## Ba₃Sc₂ZrS₇O₂ (space group C2/m, monoclinic)
DFT (r2SCAN) results
ρ_calc: 4.174 g/cm^3
average distance from each atom to its closest neighbor: 2.493 Å
length of lattice vector a: 11.04 Å
lattice parameter b: 7.213 Å
cell length c: 8.549 Å
angle β between the conventional lattice vectors a and c: 96.84 deg

## Ge₃P₄ (space group Fd3̄m, cubic)
WC results
heat of formation: 0.3 eV/atom

## SiGe₃C₄ (space group P4̄3m, cubic)
AM05 results
mean atomic volume: 11 A^3/atom

## chalcopyrite LiInTe₂ (space group I4̄2d, tetragonal), +2.4% biaxial strain in the (110) plane
DFT (r2SCAN) results
min. optical phonon freq. at Γ (imag. as negative): 46.57 cm-1
relative permittivity ε_r (electronic contribution, averaged over directions): 6.385
isotropically averaged refractive index n(λ → ∞): 2.527

## Mg2Zn2S3Te (space group Amm2), at 4 GPa
DFT (PBEsol) results
theoretical direct band gap: 1.014 eV

## SnGe7Si4 (space group P1)
DFT (PBEsol) results
min. optical phonon freq. at Γ (imag. as negative): 60.21 cm-1

## K₂RbTlI₄ (space group P2/m, monoclinic)
DFT (PBEsol) results
θ_D from elastic constants: 113.2 K

## ZrIr₂ (space group Cmmm, orthorhombic)
DFT (LDA) results
heat of formation: -0.8 eV/atom

## NbW₂S₄Te₂ (space group Cm, monoclinic), at 3 GPa
r²SCAN+rVV10 results
mean atomic volume: 20 A^3/atom

## Li4HF3 (space group Pm-3m)
DFT (r2SCAN) results
length of lattice vector a: 3.998 Å
ρ_calc: 2.228 g/cm^3
average distance from each atom to its closest neighbor: 1.999 Å
minimum first-shell coordination distance d_min of Li: 1.999 Å
d_max from Li to its first coordination shell: 1.999 Å

## FrBe2BO3F2 (space group R32)
hybrid DFT (HSE06) results
theoretical band gap: 7.1 eV

## Sc₃AlO (space group P6₃/mmc, hexagonal)
DFT (PBEsol) results
density of electronic states g(E) within roughly 0.2 eV on either side of the Fermi level: 1.049 states/eV per atom
polycrystalline shear modulus in the Voigt-Reuss-Hill approximation: 65.29 GPa
VRH Young's modulus: 159.3 GPa
c11: 188.3 GPa
c12: 51.82 GPa
c13: 41.92 GPa

## Li₂TaBiO₆ (space group R3, rhombohedral), +1.5% biaxial strain in the (0001) plane, other dimensions held
M06-HF results
theoretical band gap: 9.1 eV

## HgZn₅S₆ (space group P3m1, trigonal)
DFT (PBEsol) results
theoretical band gap: 0.9 eV

## Cd₄SnS₅ (space group Imm2, orthorhombic)
DFT (r2SCAN) results
remark: doubtful
conduction-band effective mass: 0.63 m0

## MgLaCuP₂ (space group P3m1, trigonal)
DFT (PBEsol) results
mean atomic volume: 20 A^3/atom

## AuBO₂ (space group Fmmm, orthorhombic)
hybrid DFT (HSE06) results
remark: without LO-TO splitting
highest Γ-point phonon frequency: 1228 cm-1

## Be₂STe (space group I4̄2d, tetragonal), +3.6% biaxial strain in the (001) plane
DFT (PBEsol) results
ΔE vs. the undeformed cell: 17.36 meV/atom
mean biaxial stress (tension positive): 4.152 GPa

## SrCuPtSn₂ (space group I4̄m2, tetragonal)
optB88-vdW results
remark: doubtful: it includes the strain energy of another functional's geometry
heat of formation: -0.5 eV/atom

## TaNb₆Ag (space group Pm3̄, cubic)
DFT (r2SCAN) results
remark: doubtful
electron-phonon coupling constant λ: 2.195
conduction-electron mean free path at 300 K: 0.762 nm

## Mo₂Pd₅Ir (space group Amm2, orthorhombic), +2.25% shear strain between [100] and [001]
MS-B86bl results
theoretical band gap: 0.0 eV

## α-Zn₂V₂O₇ (space group C2/c, monoclinic), +2% biaxial strain in the (001) plane
r²SCAN0 results
theoretical band gap: 5.1 eV

## NaIn₃As₂Te₂ (space group P4̄m2, tetragonal)
PET-OMat-S (machine-learned potential) results
c44: 1.96 GPa
Poisson's ratio ν_H in the Hill approximation: 0.396

## Cd₂Pt₃Si (space group R3̄m, rhombohedral)
SevenNet-0 (machine-learned potential) results
compression modulus: 156 GPa